Formula & Space group & Case & Method & Remark & Result \\
\hline
Hg3 I2 Sb2 & P-1 & - & r²SCAN+D3(BJ) & - & lowest optical phonon frequency at Γ (imaginary shown as negative) 15.81 1/cm \\
Al2 Co1 & P4/mmm & - & SevenNet-l3i5 (machine-learned potential) & - & polycrystalline shear modulus in the Voigt-Reuss-Hill approximation 67.95 GPa; E_Hill 173.0 GPa; highest zone-center phonon frequency of the computed cell 375.5 1/cm; VRH Poisson's ratio 0.273; isotropic aggregate VP 7.199 km s⁻¹; transverse acoustic velocity vT in polycrystalline form 4.022 km s⁻¹ \\
Cl6 Na2 Pb1 Sn1 & R3 & - & HSE06 & - & calculated Eg 4.23 eV \\
Co1 Mn1 O3 & R3 & - & PBEsol+SOC & - & calculated Eg 0.00 eV \\
I3 In2 Na1 & Immm & -4.5% biaxial strain parallel to (010) & PBE0+SOC & - & calculated minimum direct energy gap 2.706 eV \\
B6 Y1 Zr2 & P6/mmm & - & MACE-MPA-0 (machine-learned potential) & - & mean atomic volume 10.9 Å³/atom \\
Ga2 Hf3 N2 Nb1 & P3m1 & - & HSE06 & - & formation energy from the elements -1.07 eV per atom \\
Be1 O1 Te2 Zn2 & P6_3mc & - & r²SCAN & - & density 5.418 g/cm3; mean nearest-neighbour distance 2.161 Å; unit cell dimension a 3.978 Å; unit cell dimension c 18.38 Å; average distance from the O site to its first coordination shell 1.524 Å \\
Ga4AlAs2Sb3 & Cm & - & PBEsol & - & Debye temperature ΘD from the average sound velocity 286.8 K \\
As8 Ge4 Mg3 Zn1 & P1 & - & PBEsol & - & highest zone-center phonon frequency of the computed cell 296.5 1/cm; mixing energy relative to ZnGeAs2 and MgGeAs2 in the Pna21 structure 6.393 meV/atom; direction-averaged hole mass mh (harmonic mean) 0.127 m0 \\
Mo5 Nb1 Zr2 & C2/m & - & PBEsol & - & compression modulus 205 GPa \\
Mg1 Se2 Te3 Zn4 & I-4m2 & - & r²SCAN & - & mean atomic volume 26.9 Å³/atom \\
Cu1 Nb1 & P4/mmm & - & mBEEF & - & DOS within ~0.2 eV of EF 0.768 states/eV per atom; mean Fermi velocity ⟨vF⟩ 5.778 10⁵ m/s \\
Al3 Ta4 & P6/mmm & - & HSE06 & - & mean atomic volume 16.5 Å³/atom \\
ScBiSb2Se2Te4 & Pm & - & SevenNet-0+D3(BJ) (machine-learned potential) & - & polycrystalline shear modulus in the Voigt-Reuss-Hill approximation 10.10 GPa; E_Hill 27.72 GPa; highest zone-center phonon frequency of the computed cell 189.8 1/cm; mixing energy relative to ScSb3Se2Te4 and ScBi3Se2Te4 in the Pm structure -1.669 meV/atom; VRH Poisson's ratio 0.372 \\
Hf1 Mg1 N2 & I-42d & - & r²SCAN & - & lowest optical phonon frequency at Γ (imaginary shown as negative) 163.4 1/cm; ⟨ε∞⟩ 5.303; static refractive index n(0) averaged over directions 2.303; birefringence (ne − no) 0.096 \\
Cd2 Mg1 Se4 Zn1 & Pmm2 & - & vdW-DF-cx & - & mean atomic volume 26.3 Å³/atom \\
YAgSe2 & P-3m1 & - & PBEsol & - & mean atomic volume 22.9 Å³/atom \\
ordered PtSe0.25S0.75 & I-42m & - & PET-MAD-S 1.6 (machine-learned potential) & - & polycrystalline shear modulus in the Voigt-Reuss-Hill approximation 28.71 GPa; E_Hill 79.86 GPa; highest zone-center phonon frequency of the computed cell 445.0 1/cm; mixing energy relative to PtS and PtSe in the P42/mmc structure 18.48 meV/atom; VRH Poisson's ratio 0.391 \\
CsCl-type TiCo & - & +3% biaxial strain parallel to (110) & r²SCAN & - & mean atomic volume 13.8 Å³/atom \\
Al1 Mg2 Ti1 & P4/mmm & - & rSCAN & - & DOS within ~0.2 eV of EF 0.547 states/eV per atom; mean Fermi velocity ⟨vF⟩ 3.963 10⁵ m/s \\
CdMgSSe & P-4m2 & - & PET-OMAD-S (machine-learned potential) & - & lowest optical phonon frequency at Γ (imaginary shown as negative) 39.21 1/cm \\
Al1 As4 B1 In2 & R3m & - & PET-OMAD-S (machine-learned potential) & without LO-TO splitting & highest optical phonon frequency at Γ 602 1/cm \\
Al3 N1 O6 P1 Sc3 & Cm & - & r²SCAN & - & electron band mass 0.86 m0 \\